Simulation summary

Cu (Fm-3m), kink on the close-packed B-type step (triangular microfacet) on the (111) surface, unreconstructed, from the vicinal (17 19 9) surface with kinks 11.4 Å apart and terraces 7.3 Å wide
functional: PBEsol
remark: the same calculation in r2SCAN+rVV10 missed its lab check; not converged with the slab's thickness or the k-mesh
average thermal kink spacing estimated at 25 °C for non-interacting kinks: 47 nm
average thermal kink spacing estimated at 200 °C for non-interacting kinks: 5.5 nm